We ran r²SCAN molecular dynamics on the hafnium recoil atom in hafnium oxide (HfO$_{2}$) (monoclinic baddeleyite structure, axes a < b < c, β = 99°, bonded to 7 O, 192-atom cell at 0 K, kicked along [1 0.27 -0.19], 39° from pointing at a bonded neighbour, on a line that passes 0.9 Å from the O atom 4.3 Å ahead, one trajectory after a recoil of 11.9 eV) (remark: may be off, as a trajectory didn't conserve energy well) and found that its kinetic energy of the struck atom (at 8.04 fs) is 10.84 eV, its kinetic energy of the struck atom (at 14.78 fs) is 8.67 eV, its kinetic energy of the struck atom (at 18.45 fs) is 7.48 eV, its kinetic energy of the struck atom (at 29.7 fs) is 4.73 eV, its kinetic energy of the struck atom (at 40.95 fs) is 2.59 eV and its kinetic energy of the struck atom (at 63.45 fs) is 1.04 eV.

We ran HSE06 on r²SCAN geometries on an O atom (bonded to 1 In and 2 Ga; 3.56 Å from the defect) at interstitial H (charge -1; as a hydroxyl; nearest metals Ga at 2.4 Å, In at 2.6 Å, Ga at 2.7 Å, Ga at 2.9 Å and Zn at 3.1 Å) in amorphous InGaZnO4 (cooled at 3 K/ps) (remark: such values missed their lab check; a learned potential made the glass; metals trap two of the electrons, and in HSE06 such forms are almost never as stable as charge +1) and found that its quadrupole coupling C_Q of ¹⁷O is 5.79 MHz.

We ran detailed balance with unit sticking on r²SCAN+rVV10//rev-vdW-DF2 on Al(N(CH$_{3}$)$_{2}$)2(acac)/RhAl(110) (Al/Rh-terminated) (acac: acetylacetonate) (remark: the same calculation in rev-vdW-DF2 missed its lab check on binding energies) and found that its log10 of the desorption rate constant in s⁻¹ (200 °C) is -5.9, its log10 of the desorption rate constant in s⁻¹ (300 °C) is -0.9 and its log10 of the desorption rate constant in s⁻¹ (400 °C) is 2.5.

We ran RPBE//rev-vdW-DF2 on Al(C2H5)2(MeCp) adsorbed on Al/Sc-terminated Al3Sc(111) (remark: the same calculation in rev-vdW-DF2 missed its lab check) and found that its adsorption energy (negative if bound) is 0.09 eV and its formation energy (against Al(s), CH4(g) and H2(g)) is 10.60 eV.

We ran PBE0-D3(BJ) on the gas-phase reaction Pt(MeCp)Me3 + SiH4 → Pt(MeCp)HMe2 + SiH3Me and found that its magnitude of the transition state's imaginary frequency is 254 cm-1, its Si-H distance in the transition state (breaking bond) is 2.061 Å, its Pt-C distance in the transition state (breaking bond) is 2.309 Å, its Pt-H distance in the transition state (forming bond) is 1.639 Å and its C-Si distance in the transition state (forming bond) is 2.118 Å.

We ran r2SCAN meta-GGA on an O atom (bonded to 2 Ga and 1 Zn; 2.80 Å from the defect) at interstitial H (charge -1; as a hydroxyl; nearest metals Ga at 2.4 Å, Zn at 2.5 Å, Zn at 2.5 Å, Ga at 2.8 Å and In at 3.0 Å) in In-Ga-Zn oxide (amorphous, 1:4:1 metal atomic ratio) (remark: not checked against measurements; a learned potential made the glass; it may ionize in a larger cell; metals trap two of the electrons, and in HSE06 such forms are almost never as stable as charge +1; without the cell's charged background, about 0.2 eV higher per unit of positive charge; with the core hole its sign may differ) and found that its initial-state O 1s binding-energy shift (relative to its element's mean in the defect-free film) is -0.02 eV and its initial-state O 1s binding-energy shift (relative to the same atom without the defect) is 0.01 eV.

When the gas-phase dissociative electron attachment e⁻ + MoO2Cl(OMe) → MoO2(OMe) + Cl⁻ is calculated with r²SCAN-D4//ωB97X-D3(BJ) (remark: not checked against measurements), the thermochemical threshold energy at 0 K is 0.89 eV.

We ran DFT-LDA on Ti-alloyed polar Pca2₁ ZrO$_{2}$ with Ti on 3.12% of cation sites (σ = 0, Zr$_{31}$TiO$_{64}$ SQS (one configuration), monodomain, direction 1 = longest axis, direction 3 = +P defined from the fluorite structure) (remark: not checked against measurements) and found that its piezoelectric constant d33 is -3.5 pm/V, its piezoelectric constant d31 is -1.4 pm/V, its piezoelectric constant d32 is -3.0 pm/V, its piezoelectric constant d15 is -2.7 pm/V, its piezoelectric constant d24 is 9.3 pm/V and its piezoelectric constant d33,f of a clamped film (along c) is -4.99 pm/V.

We ran DFT-LDA on AlN (wurtzite), B content 16.7% of cation sites ((0001)-oriented film at +2% epitaxial strain, biaxial, one Al$_{40}$B$_{8}$N$_{48}$ special quasirandom structure, uniform switching through the hexagonal layered (h-BN-type) phase) and found that its spontaneous polarization (half the charge switched along c) is 134.6 μC/cm².

When arsenic substituting for oxygen (As$_{O}$) in α-quartz silica [P3$_{2}$21] (spin magnetic moments of 0 and 1 μB in charge states +3 and +2, respectively) is calculated with r2SCAN meta-GGA (remark: it has rearranged away from the named sites; an unsure charge correction; a lower state was found; such barriers missed their lab check, and real ones can be far lower), the classical capture barrier from the configuration-coordinate curves (hole capture at charge +2) is 0.34 eV and the Marcus capture barrier (hole capture at charge +2) is 0.29 eV.

We ran r²SCAN-D4//ωB97X-D3(BJ) on the gas-phase ion-pair formation e⁻ + Si(CH2SiMe3)(OMe)3 → Si(CH2SiMe3)(OMe)2⁺ + OCH3⁻ + e⁻ (remark: not checked against measurements) and found that its thermochemical threshold energy at 0 K is 9.14 eV.

When gaseous Mn(CO)4⁻ (triplet, anion of: tetracarbonylmanganese) is calculated with ωB97X-D3(BJ), the zero-point energy is 0.890 eV.

When W(110) with adsorbed B$_{2}$H$_{6}$ and no other surface species or termination layer (coverage 0.88 per nm², reacted: split into BH3 (on W), BH2 (on W) and H (on W), 3 B-H bonds opened) is calculated with vdW-DF2 (remark: the same calculation in r2SCAN+rVV10 missed its lab check; other products may be lower), the reactive adsorption energy from the gas (negative if exothermic) is -2.04 eV.

When F on O's site in alpha-quartz GeO2 [P3121] (charge -1, atom: O with 2 Ge at 1.73 to 1.86 Å, 2.7 Å from the defect) is calculated with r²SCAN ΔSCF (remark: such values missed their lab check), the core-level O 1s binding-energy shift (relative to the perfect crystal) is -1.61 eV, the initial-state part of the O 1s shift (relative to the perfect crystal) is -1.34 eV and the final-state (screening) part of the O 1s shift (relative to the perfect crystal) is -0.27 eV.

We ran TASK on r²SCAN geometries on the T2-type planar fault (I3) lying on (0001) in indium arsenide (InAs) [P6$_{3}$mc] (periodic images 57 Å apart) (remark: not checked against measurements; a shift away from the gap comes only from the repetition) and found that its computed band gap narrowing is 0.009 eV, its valence band edge relative to the perfect crystal's is -0.003 eV and its conduction band edge relative to the perfect crystal's is -0.012 eV.

When C bound to the Si vacancy in cobalt monosilicide (CoSi) [P2$_{1}$3] is calculated with RPBE on rescaled r²SCAN geometries (remark: not checked against measurements), the log10 of the vacancies per host atom needed to trap half of the C (100 °C) is -37.7, the log10 of the vacancies per host atom needed to trap half of the C (400 °C) is -21.1 and the log10 of the vacancies per host atom needed to trap half of the C (800 °C) is -13.4.

When the gas-phase ligand exchange RhCl(PF3)2 + SiH2Cl2 → RhH(PF3)2 + SiHCl3 is calculated with r²SCAN-D4//ωB97X-D3(BJ) (remark: not checked against measurements), the transition-state enthalpy at 298 K (relative to the separated reactants, singlet path, step 2 of 2) is -57.0 kJ/mol.

When a single W adatom on one layer of pseudomorphic Al on Ru(0001) is calculated with r²SCAN+rVV10 (remark: functionals disagree on its spin; the added element's arrangement is assumed), the distance to the nearest Al atom (at the easiest hop's saddle) is 2.42 Å, the height above the clean surface's outermost atom (at the easiest hop's saddle) is 1.88 Å and the magnitude of its Hirshfeld spin moment (at the easiest hop's saddle) is 2.51 μB.

We ran ωB97M-V//r²SCAN+rVV10 on SiMe3Cl adsorbed on Si0.5Ge0.5(100)-(2×1), with one Cl on each dimer atom (intact molecule, surface coverage 0.82 nm^-2) (remark: not checked against measurements; one random arrangement of the alloy) and found that its adsorption energy (negative if bound) is -0.34 eV.

When zirconium on a gallium site at an antiphase domain boundary lying on (110) in gallium antimonide (GaSb) [F-43m] (defect charge of +1) is calculated with PBEsol on rescaled r²SCAN geometries (VASP) (remark: not checked against measurements), the segregation energy (on the site nearest the fault plane, negative if bound) is 0.463 eV and the segregation energy (on the lowest site near the fault, negative if bound) is -0.028 eV.

When an intermediate of the gas-phase ligand exchange CuI + AlCl3 → CuCl + AlCl2I (singlet, with both the old and the new bonds) is calculated with ωB97X-D3(BJ), the Al-I distance (bond that the reaction forms) is 2.64 Å and the Al-I Mayer bond order (bond that the reaction forms) is 0.68.

When the initial uptake of tricarbonyl(trimethylenemethane)ruthenium with no inhibitor on wurtzite CoO(0001) with 5.7 bridging OH per nm² (a model of cobalt's native oxide) versus amorphous SiO2 with 4.1 OH per nm² (precursor gas at 10 Pa) is calculated with transition-state theory on rev-vdW-DF2//r²SCAN+rVV10 (no better than guessing on published processes) (remark: this method missed its lab check on sticking probabilities; first steps on ideal surfaces, not a film's selectivity; one patch of a glass that a learned potential made; the limits are for a further step that takes 1 s or no time; the reference surface relaxed to a lower form; the slab has a lower form; this approach missed its lab check on selectivity; this method nearly closes the oxide's gap; uptake on oxidised Co is rough), the lower limit of log10 of the uptake rate on oxidised Co over that on SiO2 (150 °C) is -3.3, the lower limit of log10 of the uptake rate on oxidised Co over that on SiO2 (250 °C) is -2.0, the lower limit of log10 of the uptake rate on oxidised Co over that on SiO2 (350 °C) is -1.0, the upper limit of log10 of the uptake rate on oxidised Co over that on SiO2 (150 °C) is -2.1, the upper limit of log10 of the uptake rate on oxidised Co over that on SiO2 (250 °C) is 0.4 and the upper limit of log10 of the uptake rate on oxidised Co over that on SiO2 (350 °C) is 3.0.

When an In atom (bonded to 5 O; 2.90 Å from the defect) at interstitial H (charge +1; as a hydroxyl; nearest metals In at 2.7 Å, In at 2.7 Å, In at 2.7 Å, In at 2.8 Å and In at 2.9 Å) in amorphous In$_{2}$O$_{3}$ (a-In$_{2}$O$_{3}$) is calculated with r2SCAN meta-GGA (remark: such values missed their lab check, which had only other elements; a learned potential made the glass), the quadrupole coupling C_Q of ¹¹⁵In is -88 MHz and the field-gradient asymmetry η is 0.32.

We ran HISS on interstitial O near the a-Al$_{2}$O$_{3}$/a-InGaZnO$_{4}$ interface (2.3 Å into the amorphous Al2O3 from interface 1, bonded to 1 Al + 1 In + 1 O at charge +1, bonded to 2 Al + 1 In at charge -2, Fermi level at the VBM of amorphous InGaZnO4, against O2 molecules) (remark: one site in one model; includes a wider rearrangement of the stack; not converged with the cell's size; not checked against measurements) and found that its formation energy (charge 0) is 1.04 eV and its formation energy (charge -2) is 5.11 eV.